BLYP predicts that GaNi$_2$Sb (#187) has a volume of 17 Å³/atom.
r²SCAN gives GaSbO$_4$ (#14) an ε$_∞$ (isotropic average) of 4.074 and a directionally averaged long-wavelength refractive index of 2.018.
M08-SO predicts that Cd$_5$S$_4$Te (#160) has a calculated electronic band gap of 2.2 eV. In the lab, CdS0.8Te0.2 (alloy) shows an optical gap of 2.0 eV (film, direct allowed transition, Tauc plot).
DFT-LDA predicts that CuAuK$_2$Se$_2$ (#12) has a volume of 29 Å³/atom.
GGA-PBEsol predicts that NbMo2Al9 (Fmmm) has a volume of 15 Å³/atom.
GGA-PBEsol gives Mg$_2$CaBa (#123) (lattice fixed to that of BaSrMg$_2$) a density of electronic states g(E) within roughly 0.2 eV on either side of the Fermi level of 0.963 states/eV per atom and a mean Fermi velocity ⟨v$_F$⟩ of 3.647 10⁵ m/s.
GGA-PBEsol predicts that SrIr3Ga2 (P6/mmm) has a unit-cell edge length a of 5.554 Å, a cell parameter along the c axis of 3.916 Å, a theoretical density of 12.76 g cm⁻³ and a mean nearest-neighbour (NN) spacing of 2.643 Å.
HSE predicts that PbRhTiLi (#216) (under 2.5 GPa) has a volume of 15 Å³/atom.
r²SCAN predicts that HfRhNiCu (Pmmm) (+0.8% biaxial strain in the (001) plane) has a unit-cell edge length a of 3.625 Å, a length of lattice vector b of 3.917 Å, a cell parameter along the c axis of 3.920 Å, a theoretical density of 12.04 g cm⁻³, a mean nearest-neighbour (NN) spacing of 2.669 Å and a minimum first-shell distance around Cu of 2.669 Å.
r²SCAN predicts that W$_2$Hf$_3$ (#166) has a volume of 19 Å³/atom.
HSE predicts that AlB2-type VB$_2$ has a density of electronic states g(E) within roughly 0.2 eV on either side of the Fermi level of 0.304 states/eV per atom and a mean Fermi velocity ⟨v$_F$⟩ of 6.177 10⁵ m/s.
AM05 gives Co$_2$TaB$_2$ (#139) (under biaxial strain of -0.75% in the (110) plane) a volume of 9 Å³/atom.